Relaxed structures from a DFT study of the Ga vacancy at the As core of the Frank partial of vacancy type in GaAs (F-43m)

They can include metastable forms and reference structures, such as a clean host or a free molecule. Learned potentials proposed many of the starting structures, and made any amorphous part.

The defect in the dipole's cell (As308Ga307, charge -1), relaxed in r2SCAN:
615
Lattice="21.3215 -21.2769 -1.8854 20.0624 21.2769 1.9412 0 0 16.0337" pbc="T T T"
As 23.975 -11.881 0.048
Ga 26.301 -11.055 0.024
As 26.294 -8.592 0.032
Ga 21.702 -7.755 0.046
Ga 28.542 -7.622 0.006
As 33.072 -7.47 0.033
Ga 7.856 -6.635 0.039
As 21.708 -5.309 0.042
As 28.511 -5.211 0.021
Ga 24.01 -4.547 0.036
As 7.901 -4.174 0.027
Ga 30.555 -3.887 0.035
As 35.275 -3.74 0.05
Ga 10.262 -3.592 -0.049
Ga 3.336 -2.966 0.028
As 24.105 -2.112 0.031
Ga 29.545 -1.702 0.034
Ga 26.368 -1.226 0.018
As 3.474 -0.485 0.041
As 37.702 -0.355 0.047
As 19.095 -18.34 0.091
Ga 21.483 -17.581 0.094
As 21.585 -15.117 0.071
Ga 23.952 -14.348 0.056
Ga 16.944 -14.092 0.071
As 16.998 -11.624 0.058
Ga 19.347 -10.945 0.058
Ga 12.428 -10.394 0.072
As 19.377 -8.494 0.052
As 12.443 -7.94 0.08
Ga 14.813 -7.386 0.051
Ga 35.269 -6.271 0.052
As 14.846 -4.959 0.052
Ga 17.191 -4.324 0.057
Ga 37.63 -2.853 0.054
As 17.251 -1.907 0.078
Ga 19.564 -1.173 0.062
Ga 12.643 -0.55 0.086
As 12.55 1.8 0.827
Ga 9.612 7.459 1.721
Ga 7.473 3.525 1.912
As 7.435 6.124 1.923
As 14.073 7.655 1.933
As 9.573 9.962 1.86
Ga 11.686 11.309 1.908
Ga 27.503 -14.325 1.994
As 27.492 -11.812 2.028
Ga 29.71 -10.653 1.981
As 22.841 -8.588 2.049
As 29.768 -8.18 2.022
Ga 25.154 -7.773 2.036
As 8.954 -7.565 2.049
Ga 31.892 -6.797 2.036
As 25.15 -5.32 2.039
As 11.314 -4.476 2.049
Ga 27.41 -4.39 2.024
As 31.888 -4.281 2.039
Ga 13.721 -4.101 2.046
As 4.484 -3.851 2.029
Ga 6.869 -3.182 2.036
Ga 34.05 -2.94 2.046
As 27.727 -1.958 2.028
As 13.694 -1.707 2.031
Ga 23.006 -1.253 2.043
As 7.125 -0.694 2.026
As 34.062 -0.306 2.039
Ga 4.793 0.311 2.02
Ga 38.941 0.456 2.05
Ga 31.874 0.994 2.028
As 23.015 1.175 2.037
Ga 25.316 1.953 2.029
Ga 18.525 2.098 2.046
As 4.998 2.803 2.004
As 32.154 3.479 2.019
Ga 34.537 4.036 2.021
As 25.309 4.36 2.022
As 18.516 4.525 2.032
Ga 27.651 4.931 2.018
Ga 20.809 5.301 2.021
As 34.65 6.525 2.009
As 27.728 7.364 2.003
As 20.839 7.739 1.994
Ga 30.105 7.87 2.005
Ga 23.154 8.477 1.997
Ga 16.309 8.567 1.979
As 30.124 10.326 1.996
As 23.182 10.919 1.982
As 16.302 11.015 1.957
Ga 25.521 11.603 1.987
Ga 18.601 11.858 1.968
As 25.554 14.047 1.975
As 18.628 14.315 1.956
Ga 20.965 15.098 1.965
As 21.029 17.557 1.957
As 22.678 -18.408 2.097
Ga 17.928 -17.483 2.091
As 25.139 -15.157 2.057
As 18.059 -15.002 2.078
Ga 20.425 -14.274 2.073
As 20.479 -11.81 2.063
As 13.546 -11.329 2.066
Ga 22.82 -11.048 2.051
Ga 15.901 -10.714 2.068
As 15.924 -8.267 2.064
Ga 18.271 -7.622 2.06
Ga 11.303 -6.956 2.054
As 18.298 -5.187 2.059
Ga 20.613 -4.458 2.053
As 20.7 -2.022 2.051
Ga 16.075 -1.077 2.063
As 16.261 1.312 2.06
Ga 13.829 5.263 2.198
As 11.406 4.836 2.642
As 12.767 1.501 3.369
As 10.851 6.952 3.763
Ga 12.912 8.294 3.931
As 12.895 10.722 3.938
As 15.145 14.25 3.947
As 17.493 17.597 3.948
As 19.955 20.874 3.947
Ga 26.29 -11.055 4.032
As 26.288 -8.591 4.041
As 12.446 -7.93 4.036
Ga 28.522 -7.595 4.019
As 33.068 -7.466 4.049
As 28.5 -5.193 4.033
Ga 24.015 -4.551 4.049
Ga 30.553 -3.885 4.04
Ga 3.34 -2.962 4.024
As 17.257 -1.91 4.041
Ga 29.543 -1.701 4.016
Ga 19.569 -1.17 4.041
Ga 26.371 -1.234 4.046
As 3.48 -0.481 3.997
Ga 1.149 0.397 3.994
As 30.535 0.498 4.037
Ga 35.353 0.518 4.035
As 26.406 1.147 4.046
Ga 21.885 2.019 4.033
Ga 15.063 2.119 3.992
As 8.587 2.591 4.046
As 35.61 3.052 4.03
Ga 3.761 3.64 3.97
As 28.738 4.118 4.041
As 21.918 4.453 4.027
Ga 31.124 4.483 4.036
Ga 24.223 5.194 4.038
Ga 17.425 5.341 4.048
As 31.212 6.941 4.015
Ga 33.575 7.488 4.017
As 24.274 7.623 4
As 17.438 7.774 3.995
Ga 26.613 8.278 3.986
Ga 19.731 8.581 4.003
As 26.641 10.71 3.984
As 19.744 11.029 3.978
Ga 29.014 11.254 3.996
Ga 15.129 11.773 3.957
Ga 22.068 11.791 3.984
As 22.108 14.245 3.971
Ga 24.46 14.96 3.98
Ga 17.46 15.128 3.957
Ga 19.86 18.398 3.956
As 19.097 -18.339 4.097
Ga 21.486 -17.582 4.096
As 21.585 -15.118 4.078
Ga 23.95 -14.348 4.061
Ga 16.944 -14.096 4.083
As 23.969 -11.881 4.056
As 16.999 -11.628 4.077
Ga 19.349 -10.946 4.07
Ga 12.435 -10.383 4.054
As 19.379 -8.495 4.067
Ga 21.705 -7.758 4.058
Ga 14.813 -7.368 4.071
Ga 7.854 -6.638 4.056
Ga 35.268 -6.267 4.06
As 21.712 -5.311 4.059
As 14.84 -4.936 4.065
Ga 17.191 -4.327 4.062
As 7.893 -4.172 4.059
As 35.273 -3.738 4.051
Ga 37.629 -2.851 4.062
As 24.107 -2.116 4.053
Ga 12.698 -0.792 4.082
As 37.7 -0.353 4.052
Ga 8.223 0.111 4.126
As 19.594 1.261 4.058
As 15.161 4.507 4.079
Ga 10.261 -3.644 4.156
Ga 11.09 3.071 4.269
As 10.337 -1.225 4.774
Ga 28.618 1.828 4.8
Ga 9.535 7.379 5.807
As 7.348 6.148 5.904
As 9.58 9.909 5.851
Ga 11.681 11.313 5.934
Ga 27.489 -14.316 6.047
As 27.487 -11.807 6.039
Ga 29.705 -10.65 5.97
As 29.767 -8.177 6.014
Ga 31.888 -6.782 6.045
Ga 27.414 -4.389 6.046
As 31.884 -4.267 6.049
As 4.461 -3.85 6.036
As 27.748 -1.958 6.046
As 34.123 -0.335 6.048
Ga 4.654 0.338 6.02
Ga 31.933 0.873 6.038
As 22.949 1.167 6.046
Ga 25.228 1.912 6.037
Ga 18.452 2.111 6.046
As 4.947 2.819 5.99
As 32.15 3.416 6.029
Ga 7.38 3.596 5.987
Ga 34.522 4.028 6.033
As 25.346 4.342 6.024
Ga 27.674 5.063 6.022
Ga 20.825 5.297 6.038
As 34.649 6.517 6.024
As 13.997 7.505 5.965
As 27.713 7.46 6.01
As 20.867 7.737 6
Ga 30.108 7.888 6.013
Ga 16.254 8.503 5.994
Ga 23.175 8.483 6.004
As 30.132 10.34 6.003
As 23.189 10.923 5.99
As 16.278 10.97 5.967
Ga 25.532 11.586 5.995
Ga 18.586 11.837 5.978
As 25.557 14.036 5.987
As 18.619 14.301 5.965
Ga 20.96 15.092 5.971
As 21.03 17.554 5.961
As 22.673 -18.406 6.106
Ga 17.929 -17.484 6.098
As 25.131 -15.151 6.074
As 18.062 -15.003 6.088
Ga 20.427 -14.275 6.083
As 20.481 -11.81 6.075
As 13.536 -11.303 6.074
Ga 22.822 -11.048 6.065
Ga 15.895 -10.705 6.082
As 22.844 -8.588 6.062
As 15.913 -8.254 6.084
Ga 25.158 -7.775 6.051
As 8.971 -7.573 6.057
Ga 18.264 -7.619 6.072
Ga 11.354 -7.083 6.068
As 25.155 -5.321 6.053
As 18.284 -5.184 6.073
As 11.407 -4.658 6.068
Ga 20.601 -4.457 6.062
Ga 13.75 -4.03 6.072
Ga 6.828 -3.166 6.056
Ga 34.064 -2.952 6.056
As 20.657 -2.022 6.064
As 13.874 -1.601 6.056
Ga 22.972 -1.26 6.053
Ga 16.218 -1.039 6.058
As 6.912 -0.638 6.073
Ga 38.948 0.455 6.057
As 16.141 1.364 6.056
As 18.531 4.537 6.061
Ga 14.005 5.054 6.132
As 12.055 3.491 6.528
As 10.366 -1.187 7.296
Ga 28.617 1.832 7.273
Ga 12.692 -0.511 7.898
Ga 8.322 0.209 7.95
As 10.67 6.917 7.868
As 12.871 10.659 7.944
Ga 28.541 -7.62 8.04
As 28.511 -5.21 8.046
As 7.91 -4.166 8.039
Ga 10.272 -3.606 7.967
Ga 3.344 -2.957 8.041
Ga 26.367 -1.227 8.037
As 3.482 -0.473 8.049
Ga 1.147 0.397 8.029
As 30.533 0.5 8.038
As 26.404 1.154 8.032
As 19.58 1.264 8.048
As 35.611 3.049 8.036
Ga 3.749 3.649 7.987
As 28.735 4.127 8.012
As 21.938 4.452 8.037
Ga 31.124 4.486 8.017
Ga 24.238 5.193 8.014
As 31.212 6.945 8.016
Ga 33.572 7.505 8.022
As 24.277 7.623 8.013
As 17.47 7.797 7.991
Ga 12.84 8.198 7.958
Ga 26.615 8.277 8.032
Ga 19.761 8.594 7.997
As 26.641 10.708 8.011
As 19.754 11.038 7.984
Ga 29.012 11.251 8.007
Ga 15.108 11.75 7.962
Ga 22.077 11.797 7.991
As 15.136 14.238 7.954
As 22.109 14.249 7.979
Ga 24.458 14.96 7.984
Ga 17.455 15.124 7.964
As 17.494 17.597 7.955
Ga 19.866 18.401 7.962
As 19.978 20.879 7.952
As 19.094 -18.34 8.104
Ga 21.481 -17.579 8.106
As 21.586 -15.116 8.09
Ga 23.95 -14.344 8.086
Ga 16.947 -14.092 8.091
As 23.974 -11.879 8.07
As 17.001 -11.624 8.084
Ga 26.298 -11.056 8.059
Ga 19.351 -10.944 8.079
Ga 12.432 -10.386 8.091
As 26.296 -8.594 8.055
As 19.379 -8.492 8.075
As 12.443 -7.928 8.102
Ga 21.704 -7.755 8.067
As 33.066 -7.461 8.054
Ga 14.803 -7.337 8.088
Ga 7.865 -6.634 8.054
Ga 35.267 -6.269 8.072
As 21.708 -5.308 8.066
As 14.822 -4.89 8.102
Ga 24.012 -4.548 8.056
Ga 17.182 -4.31 8.077
Ga 30.554 -3.884 8.056
As 35.273 -3.739 8.067
Ga 37.629 -2.853 8.071
As 24.103 -2.112 8.053
As 17.231 -1.892 8.102
Ga 29.543 -1.7 8.054
Ga 19.553 -1.166 8.081
As 37.7 -0.355 8.062
Ga 35.354 0.516 8.06
Ga 21.877 2.018 8.055
Ga 15.062 2.134 8.111
As 8.547 2.842 8.055
Ga 17.457 5.376 8.083
Ga 10.613 4.457 8.243
As 15.199 4.531 8.16
As 12.665 1.88 8.354
Ga 9.452 7.583 9.848
As 9.519 10.039 9.906
Ga 11.683 11.323 9.942
Ga 27.41 -4.387 10.047
As 4.497 -3.835 10.044
Ga 6.886 -3.167 10.043
As 27.728 -1.956 10.048
As 7.159 -0.654 10.026
Ga 4.792 0.311 10.03
Ga 31.875 0.995 10.045
Ga 25.305 1.955 10.048
As 4.916 2.814 10.017
As 32.155 3.48 10.036
Ga 7.299 3.618 10.022
Ga 34.539 4.037 10.038
As 25.306 4.363 10.042
Ga 27.65 4.933 10.037
Ga 20.858 5.308 10.046
As 7.34 6.187 9.967
As 34.652 6.526 10.027
As 27.729 7.367 10.022
As 14.095 7.644 9.959
As 20.86 7.747 10.014
Ga 30.107 7.872 10.023
Ga 23.171 8.485 10.015
Ga 16.342 8.578 9.989
As 30.128 10.33 10.014
As 23.193 10.928 9.999
As 16.304 11.021 9.973
Ga 25.531 11.61 10.004
Ga 18.609 11.863 9.984
As 25.562 14.056 9.991
As 18.631 14.32 9.972
Ga 20.97 15.103 9.981
As 21.035 17.563 9.972
As 22.656 -18.41 10.115
Ga 17.932 -17.486 10.109
As 25.13 -15.154 10.096
As 18.062 -15.006 10.095
Ga 20.427 -14.277 10.096
Ga 27.491 -14.316 10.108
As 20.482 -11.812 10.083
As 27.484 -11.807 10.072
As 13.547 -11.324 10.083
Ga 22.822 -11.05 10.077
Ga 15.898 -10.698 10.086
Ga 29.7 -10.648 10.072
As 22.843 -8.59 10.069
As 15.918 -8.243 10.086
As 29.767 -8.176 10.061
Ga 25.155 -7.774 10.06
As 8.967 -7.551 10.066
Ga 18.269 -7.609 10.079
Ga 11.315 -6.928 10.074
Ga 31.892 -6.793 10.065
As 25.152 -5.321 10.058
As 18.288 -5.171 10.081
As 11.317 -4.436 10.078
Ga 20.605 -4.45 10.071
As 31.888 -4.278 10.059
Ga 13.692 -3.92 10.077
Ga 34.05 -2.938 10.065
As 20.684 -2.012 10.073
As 13.61 -1.469 10.08
Ga 22.994 -1.248 10.061
Ga 16.047 -1.048 10.086
As 34.063 -0.305 10.056
Ga 38.939 0.456 10.063
As 22.999 1.18 10.059
As 16.235 1.337 10.069
Ga 18.515 2.105 10.064
As 18.576 4.533 10.066
Ga 14.037 5.249 10.176
As 11.573 4.789 10.575
As 10.835 6.901 11.717
Ga 3.337 -2.967 12.04
Ga 29.544 -1.7 12.035
As 3.473 -0.485 12.005
Ga 1.142 0.394 12.005
As 12.76 1.76 12.044
As 35.612 3.051 12.047
Ga 3.722 3.646 12.022
As 31.214 6.944 12.033
Ga 33.577 7.491 12.034
As 24.279 7.627 12.021
As 17.458 7.8 12.012
Ga 12.905 8.267 11.951
Ga 26.618 8.284 12.005
Ga 19.75 8.598 12.018
As 12.891 10.703 11.951
As 26.648 10.719 12.002
As 19.754 11.042 11.994
Ga 29.023 11.265 12.013
Ga 15.125 11.764 11.977
Ga 22.078 11.802 12
As 15.143 14.244 11.963
As 22.117 14.256 11.988
Ga 24.471 14.971 11.997
Ga 17.458 15.125 11.975
As 17.492 17.595 11.964
Ga 19.859 18.397 11.971
As 19.953 20.874 11.958
As 19.097 -18.342 12.118
Ga 21.485 -17.585 12.127
As 21.585 -15.121 12.103
Ga 23.949 -14.353 12.104
Ga 16.944 -14.098 12.096
As 23.968 -11.885 12.083
As 17 -11.63 12.086
Ga 26.288 -11.055 12.076
Ga 19.349 -10.945 12.086
Ga 12.438 -10.373 12.071
As 26.287 -8.59 12.066
As 19.379 -8.494 12.08
As 12.445 -7.916 12.054
Ga 21.704 -7.756 12.074
Ga 28.519 -7.59 12.053
As 33.074 -7.477 12.063
Ga 14.8 -7.314 12.076
Ga 7.858 -6.632 12.07
Ga 35.269 -6.271 12.078
As 21.71 -5.309 12.072
As 28.499 -5.189 12.056
As 14.812 -4.862 12.074
Ga 24.013 -4.548 12.063
Ga 17.175 -4.301 12.082
As 7.895 -4.164 12.072
Ga 30.554 -3.884 12.06
As 35.275 -3.74 12.066
Ga 37.629 -2.852 12.079
As 24.105 -2.113 12.066
As 17.223 -1.881 12.07
Ga 19.545 -1.156 12.062
Ga 26.369 -1.23 12.061
As 37.701 -0.354 12.068
As 30.536 0.499 12.054
Ga 35.354 0.517 12.052
As 26.405 1.151 12.061
As 19.56 1.274 12.094
Ga 21.863 2.022 12.058
Ga 15.152 2.172 12.053
As 8.383 2.6 12.06
As 28.739 4.122 12.059
As 15.237 4.549 12.131
As 21.922 4.457 12.066
Ga 31.125 4.485 12.053
Ga 24.228 5.196 12.065
Ga 17.489 5.378 12.066
Ga 10.259 -3.615 12.189
Ga 8.216 0.079 12.167
Ga 10.733 3.258 12.24
Ga 12.684 -0.631 12.284
As 10.332 -1.205 12.848
Ga 28.618 1.83 12.814
As 9.623 9.829 13.874
Ga 29.739 -10.688 13.987
As 29.778 -8.203 14.025
Ga 4.63 0.32 14.038
As 4.905 2.799 14.016
As 32.152 3.416 14.045
Ga 34.524 4.027 14.049
As 25.348 4.344 14.048
Ga 27.676 5.066 14.042
As 7.399 6.096 13.958
As 34.649 6.517 14.04
Ga 9.669 7.245 13.988
As 13.976 7.475 13.977
As 27.715 7.464 14.029
As 20.859 7.738 14.022
Ga 30.11 7.893 14.03
Ga 16.223 8.484 14.001
Ga 23.17 8.483 14.023
As 30.135 10.347 14.021
As 23.189 10.924 14.007
As 16.275 10.958 13.982
Ga 11.682 11.294 13.958
Ga 25.532 11.589 14.012
Ga 18.58 11.831 13.994
As 25.56 14.04 14.004
As 18.617 14.297 13.981
Ga 20.957 15.089 13.988
As 21.027 17.552 13.976
As 22.677 -18.41 14.136
Ga 17.928 -17.486 14.117
As 25.156 -15.164 14.099
As 18.058 -15.005 14.103
Ga 20.422 -14.277 14.102
Ga 27.536 -14.346 14.082
As 20.478 -11.812 14.09
As 27.506 -11.826 14.059
As 13.536 -11.304 14.088
Ga 22.817 -11.047 14.084
Ga 15.894 -10.706 14.083
As 22.841 -8.587 14.077
As 15.914 -8.256 14.07
Ga 25.153 -7.769 14.068
As 8.968 -7.569 14.074
Ga 18.263 -7.617 14.081
Ga 11.351 -7.076 14.087
Ga 31.891 -6.795 14.059
As 25.153 -5.316 14.067
As 18.283 -5.182 14.078
As 11.4 -4.652 14.092
Ga 20.599 -4.455 14.073
Ga 27.41 -4.382 14.062
As 31.888 -4.276 14.064
Ga 13.737 -4.004 14.118
As 4.442 -3.869 14.054
Ga 6.806 -3.193 14.069
Ga 34.065 -2.955 14.072
As 20.656 -2.02 14.071
As 27.748 -1.952 14.06
Ga 22.97 -1.259 14.065
Ga 16.191 -1.019 14.106
As 6.867 -0.691 14.075
As 34.124 -0.337 14.064
Ga 38.95 0.453 14.074
Ga 31.934 0.873 14.055
As 22.948 1.169 14.059
Ga 25.227 1.915 14.052
Ga 18.422 2.115 14.105
As 18.504 4.543 14.11
Ga 13.854 4.983 14.091
Ga 20.805 5.297 14.072
As 13.846 -1.573 14.197
As 16.102 1.384 14.164
As 12.167 3.071 14.157
Ga 7.337 3.523 14.154
Ga 28.619 1.831 15.286
As 10.311 -1.166 15.373
As 10.954 6.585 15.914
Ga 8.182 0.233 15.968
As 26.406 1.154 16.044
As 8.697 2.661 16.005
Ga 3.763 3.631 16.037
As 28.739 4.126 16.028
Ga 31.126 4.486 16.033
Ga 24.23 5.193 16.035
As 31.213 6.945 16.032
Ga 33.572 7.505 16.037
As 24.272 7.623 16.032
As 17.427 7.774 16.009
Ga 12.774 8.205 15.959
Ga 26.611 8.277 16.05
Ga 19.723 8.573 16.013
As 12.897 10.663 15.953
As 26.638 10.708 16.028
As 19.738 11.022 16
Ga 29.01 11.254 16.024
Ga 15.113 11.754 15.977
Ga 22.062 11.783 16.007
As 15.142 14.241 15.97
As 22.097 14.236 15.996
Ga 24.444 14.946 16.001
Ga 17.457 15.126 15.981
As 17.496 17.598 15.971
Ga 19.867 18.4 15.98
As 19.981 20.878 15.97
Ga 1.147 0.395 16.05
As 30.534 0.499 16.053
Ga 35.355 0.515 16.077
As 19.594 1.257 16.071
Ga 21.884 2.016 16.073
As 35.611 3.048 16.054
As 21.928 4.45 16.062
Ga 17.314 5.346 16.101
Ga 14.934 2.124 16.243
As 15.021 4.53 16.191
